Simulation summary

h-BN in P63/mmc, N on B's site next to O on N's site, at the measured lattice, charge 0, Cs symmetry, atom: the defect's N, with 2 N as neighbours / r2SCAN meta-GGA / N-N-N bond angle 115 degrees